| Formula | Space group | System | Functional | Result |
|---|---|---|---|---|
| Ge3C | R3m | -2.25% uniaxial strain along [11-20] | optB88-vdW | density of electronic states g(E) within roughly 0.2 eV on either side of the Fermi level 0.146 states/eV per atom |
| orthorhombic sodium gold sulfide NaAuS | Cmcm, orthorhombic | - | DFT (PBEsol) | lowest optical phonon frequency at Γ (imaginary shown as negative) 32.45 cm⁻¹; direction-averaged optical dielectric constant 5.644; orientation-averaged phonon thermal conductivity at 300 K 1.167 W/m·K; isotropic average of the lattice thermal conductivity tensor at 300 K in the absence of isotopic disorder 1.169 W/m·K; directionally averaged long-wavelength refractive index 2.376 |
| tetragonal W-Ru-Al compound WRu₄Al₃ | I4/mmm, tetragonal | - | WC | density of electronic states g(E) within roughly 0.2 eV on either side of the Fermi level 0.343 states/eV per atom |
| triclinic cesium tin telluride CsSnTe₃ | P1̄, triclinic | - | DFT (PBEsol) | calculated bandgap 0.67 eV |